DFT results

lone cesium adatom on suspended monolayer 1H-MoS2 with one oxygen dopant replacing an S atom of the upper face, where it lands from below by r²SCAN+rVV10 => Bader charge on the Cs atom 0.91 e, nearest-neighbor Cs–S distance 3.39 Å
lone Cs atom on a substrate-free pristine 1H-MoSe2 single layer, where it lands by r²SCAN+rVV10 => Bader charge on the Cs atom 0.90 e, nearest-neighbor Cs–Se distance 3.52 Å